Simulation summary

| compound | system | functional | remark | ⁹¹Zr principal hyperfine coupling constant of smallest magnitude [MHz] | ⁹¹Zr principal hyperfine coupling constant of intermediate magnitude [MHz] | ⁹¹Zr principal hyperfine coupling constant of largest magnitude [MHz] |
|---|---|---|---|---|---|---|
| baddeleyite (ZrO2) | complex formed by substitutional La on the Zr site and substitutional La on the Zr site (La_Zr–La_Zr), charge -1, spin 1/2, about C1 symmetry, nucleus: Zr with 7 O at 2.05 to 2.27 Å, 2.18 Å from the atom with the most spin | HSE | this charge is never the stable one; the isotropic part is numerically unsure by about 3 MHz; the isotropic part lacks core polarization | 10.1 | 10.5 | 11.5 |